First-principles data

When a surface Hf atom (bonded to 3 O and 4 F, and to O of the adsorbate; 2.1 Å below the adsorbate-free surface's top heavy atom) beside intact adsorbed CF3COOH on fluorinated (-111) facet of m-HfO2 (θ_F = 18.3 nm⁻²) (surface coverage 0.76 nm⁻²) is calculated with r2SCAN on r2SCAN+rVV10 geometries (remark: the surface is metastable, as it has a lower form; a bond of the surface opens), the Hf Bader charge (ground state) is 2.74 e and the Bader charge of Hf with the core hole (hole charge included) is 2.92 e.